First-principles data

V_O–2F complex near the interface of a-Hf0.5Zr0.5O2 on a-SiO2, z = 1.2 Å into amorphous Hf0.5Zr0.5O2, with z = 0 at interface 1
functional: HISS
remark: one site in one model; a nearby site is lower; a lower state of another sort isn't counted; a lower structure may be missing; includes a wider rearrangement of the stack; not checked against measurements
binding energy of 2 F relative to free atoms (positive = bound), with the Fermi level at the valence band maximum of amorphous Hf0.5Zr0.5O2: 3.36 eV
binding energy of 2 F relative to free atoms (positive = bound), with the Fermi level at midgap of amorphous Hf0.5Zr0.5O2: 9.47 eV

O vacancy with added 2 F near the interface of SiO2 on the polar faces of 4H-SiC, d = 0.7 Å into a-SiO2 from interface 2, 4H-SiC(000-1) C face / a-SiO2
functional: HISS
remark: one site in one model; the defect moves or rebonds away from this site; its depth differs with its charge; not checked against measurements
energy released on binding 2 free F atoms at constant charge -2: 10.78 eV

O vacancy with added 2 F near the interface of amorphous SiO2 on amorphous InGaZnO4 (model 2), z = 5.7 Å into amorphous SiO2, with z = 0 at interface 2
functional: HISS
remark: one site in one model; a lower state of another sort isn't counted; not checked against measurements
binding energy of 2 F relative to free atoms (positive = bound), with the Fermi level at the valence band maximum of amorphous InGaZnO4: 5.87 eV
binding energy of 2 F relative to free atoms (positive = bound), with the Fermi level at midgap of amorphous InGaZnO4: 9.42 eV

S-vacancy–2F complex near the interface of an amorphous Al2O3 overlayer on monolayer MoS2, z = 1.5 Å into the MoS2 monolayer, with z = 0 at interface 1
functional: r²SCAN+rVV10
remark: one site in one model; includes a wider rearrangement of the stack; its depth differs with its charge; not checked against measurements
energy released on binding 2 free F atoms at constant charge 0: 8.39 eV
binding energy (positive if bound) relative to 2 free F atoms (Fermi level at the VBM of monolayer MoS2): 8.39 eV
binding energy (positive if bound) relative to 2 free F atoms (Fermi level at mid-gap of monolayer MoS2): 8.39 eV

V_O–2F complex near the interface of a-La2O3 on a-HfO2, z = 0.5 Å into amorphous HfO2, with z = 0 at interface 1
functional: HISS
remark: one site in one model; a lower structure may be missing; includes a wider rearrangement of the stack; not checked against measurements
binding energy of 2 F relative to free atoms (positive = bound), with the Fermi level at midgap of amorphous La2O3: 10.58 eV